Computed values

Q: What does r2SCAN give for Ti₄CoSe₈ (C2/m)?
A: The E_form is -1.2 eV atom⁻¹.

Q: What does r2SCAN give for Al₃AuPa₂ (P6₃/mmc)?
A: The E_form is -0.5 eV atom⁻¹.

Q: What does r²SCAN+rVV10 give for KSbS₂ (C2/c)?
A: The E_form is -0.9 eV atom⁻¹.

Q: What does HSE06 give for Sb6O8Te (R-3)?
A: The E_form is -1.1 eV atom⁻¹.